According to a mean-field microkinetic model on rev-vdW-DF2 (worse than guessing on published processes), thermal ALD TiSi (substrate: TiSi(210) with b < c < a, termination: Si, pulse order: TiI4, Si2H6) (doses: 10 Pa for 2 s then 100 Pa for 10 s, with 5 s purges) (remark: this model missed its lab check; some by-products' volatility is assumed; no growth of TiSi; that may be false, as this functional puts deposition too far uphill) has a net Si growth per cycle (400 °C) of 0.019 atoms/nm² and a net Ti growth per cycle (400 °C) of 0.0096 atoms/nm².
At the a mean-field microkinetic model on r2SCAN+rVV10//rev-vdW-DF2 (worse than guessing on published processes) level, thermal ALD of TiSi2 on Si-terminated C49-TiSi2(021) (axes a < c < b) from Ti(N(CH3)2)4, then SiH3Cl (doses: 10 Pa for 2 s then 100 Pa for 10 s, with 5 s purges) (remark: this model missed its lab check; the model has no sink for the precursor's carbon, so any that stays limits growth; saturation is unsure, as dense layers rebuild the surface; no growth of TiSi2, with solid Si3N4 favoured; that may be false, as this functional puts deposition too far uphill) shows a net Si growth per cycle (200 °C) of 0.00 atoms/nm², a net Ti growth per cycle (200 °C) of 0.00 atoms/nm², a net Si growth per cycle (300 °C) of 0.00 atoms/nm², a net Ti growth per cycle (300 °C) of 0.00 atoms/nm², a net Si growth per cycle (400 °C) of 0.00 atoms/nm² and a net Ti growth per cycle (400 °C) of 0.00 atoms/nm².